DFT results

| crystal | space group | system | theory | remark | result |
|---|---|---|---|---|---|
| amorphous In-Ga oxide (In:Ga = 1:5) | - | O atom (neighbours Ga at 1.82 Å (which has 4 O), Ga at 1.85 Å (3 O), In at 2.35 Å (5 O); 3.48 Å from the defect) at an O vacancy with one H 3.1 Å away (charge 0; as a hydroxyl; the missing O was bonded to 1 In and 2 Ga; the metals nearest to the vacant site are Ga at 1.5 Å, Ga at 1.5 Å, Ga at 3.0 Å, In at 3.0 Å and In at 3.4 Å) | r2SCAN | a learned potential made the glass; this form is never the stable one in HSE06 | s-orbital spin population in the atom's PAW sphere 0.006 electrons; p-electron spin moment of the atom within its PAW sphere 0.054 electrons |
| Si32P4O74 supercell representing PSG with Si/P = 8 | - | reaction Si-O + CH3OH → Si-OCH3 + H-O of one molecule with one Si-O bond, at one 1.63 Å bond picked for a low transition state and for a low product, with the attacked Si bonded to 4 O, and the leaving O to 2 Si at an angle of 126° to the bond | r2SCAN+rVV10 | the glass is a bond-switching model | ΔE_ZPE (free gas + empty glass → pre-reactive complex) 0.05 eV; zero-point energy correction to the transition-state energy relative to the free gas and the empty glass -0.03 eV; ZPE correction to ΔE_rxn (relative to the separated gas molecule and glass) 0.08 eV |
| wurtzite GaN | #186 | nearest-neighbor Li_i–Mn_Ga pair, charge 0, spin 5/2, about Cs symmetry, nucleus: Mn with 4 N at 1.99 to 2.15 Å and 1 Li at 2.31 Å, part of the defect and with the most spin | HSE06 | - | N↑ − N↓ in the atom's Voronoi cell 4.529 electrons; s-orbital spin population in the atom's PAW sphere 0.033 electrons; atomic p spin population ρp (PAW sphere) 0.072 electrons; atomic d spin population ρd (PAW sphere) 4.282 electrons |
| the reaction SiI2OC(CH3)(CHC(CH3)(O))* → acac* + SiI2* on Co/Si-terminated CoSi2(110) | - | acac: acetylacetonate | rev-vdW-DF2 | this method missed its lab check | activation energy (Ea) relative to the adsorbed reactant state 0.41 eV |